First-principles data

According to DFT (LDA), orthorhombic ordered Sn0.25Ge0.75 in Imm2, No. 44 has an E_form of 0.07 eV atom⁻¹.